MgNiSn4 (I4/mcm) by r2SCAN => ε″ (interband, 3 eV) 19, ε″ (interband, 5 eV) 4.7
CsWF₇ (cesium heptafluorotungstate(VI)) (Pa-3, #205) by HSE06 => computed minimum direct energy gap 6.46 eV, computed fundamental gap including spin–orbit effects 6.36 eV, computed direct gap E_g,dir with spin-orbit coupling included 6.38 eV
AlGaNiO₄ (Imma, #74) by r2SCAN+U => dE_g/dP 22.9 meV/GPa, computed volumetric deformation potential of the energy gap -5.01 eV, computed dE_g^dir/d ln V -5.01 eV, normalized volume derivative of the magnetic moment, (V/M)(dM/dV) 0.01, bulk modulus under hydrostatic loading 219 GPa
Ni6ZnP (R-3m) by r2SCAN => nearest-neighbour bond length d(Ni–P) 2.14 Å, shortest Ni–Ni bond length 2.30 Å, nearest-neighbour bond length d(Ni–Zn) 2.51 Å
La₂CaF₈ (C2/m, #12) by r2SCAN with spin–orbit coupling => valence-band spin splitting 0.00 meV, valence-band linear Rashba/Dresselhaus spin-splitting coefficient 0.00 eV Å, CB spin splitting 0.00 meV, conduction band spin splitting parameter α_c 0.00 eV Å
CuCaF₅ (C2/c, #15) by HSE06 => computed minimum direct energy gap 3.59 eV
Zn₅AuCu₂ (Fmmm, #69) by r2SCAN => product of resistivity and electron mean free path along the least favourable axis 9.35 ×10⁻¹⁶ Ω m²
Cs4Na2BiP (P-6m2) by r2SCAN shifted to the HSE06 gap with spin–orbit coupling => computed onset energy in excess of the band gap E_g 0.46 eV, threshold energy for direct absorption of 10 per micrometer 1.44 eV, direct-transition absorption coefficient α(589 nm) 33 per μm, limiting efficiency of a 0.5-micrometre-thick solar cell based on the direct absorption spectrum 6.2 %
SnNi₆Co (P-6m2, #187) by r2SCAN => spectral width of the hyperbolic regime 0.00 eV, mean ε2 over 800–2500 nm (interband only, no Drude term) 56
Sn₂PdMg₈ (Immm, #71) by r2SCAN => DOS at E_F with SOC 0.29 per eV per atom
ZnRu₅Nb₂B₂ (P4/mbm, #127) by r2SCAN => ε″ (interband, 3 eV) 24, ε″ (interband, 5 eV) 12
Ni₉Fe₂Cr (P4/mmm, #123) by r2SCAN => unscreened plasma frequency 4.00 eV, rms electron group velocity at E_F 2.85 ×10⁵ m/s, product of electrical resistivity ρ and carrier mean free path λ 10.9 ×10⁻¹⁶ Ω m², min. plasma freq. 3.71 eV, highest plasma frequency ω_p in any direction 4.14 eV, resistivity–mean free path product along the best axis 10.2 ×10⁻¹⁶ Ω m²